C2H4 surface species on a Mo3Si(110) slab with silicon termination / RPBE//rev-vdW-DF2 (remark: the same calculation in rev-vdW-DF2 missed its lab check) / adsorption energy, with more negative values meaning stronger binding -0.15 eV / formation energy relative to CH4(g) and H2(g) 2.28 eV
the reaction CHOH* → CH* + OH* on Si-terminated ZrSi2(021) (axes c < a < b) / RPBE//rev-vdW-DF2 / barrier height from the adsorbed reactant to the transition state 0.88 eV
SrAg5 (P6/mmm) / GGA-PBEsol / lattice parameter a 5.626 Å / unit-cell parameter c 4.5636 Å [experiment: a = 5.67, c = 4.62 Å (hexagonal, x-ray diffraction)]
am-InGaZnO4, O vacancy holding one H (charge 0; as H on metal; the missing O was bonded to 1 In, 1 Ga and 1 Zn; nearest metals Ga at 1.8 Å, Zn at 2.1 Å, In at 2.5 Å, Zn at 2.7 Å and Zn at 3.2 Å) / r²SCAN (remark: not checked against measurements; a learned potential made the glass; it may ionize in a larger cell; this form is never the stable one in HSE06) / RMS field spread σB of the whole In, Ga and H EPR hyperfine pattern about its center of gravity 587.7 mT / rms EPR linewidth ΔB_rms (whole pattern, In, Ga and H hyperfine structure, top-contributing nucleus left out) 28.8 mT / fractional spin participation ratio in a supercell of approximately 170 atoms 0.040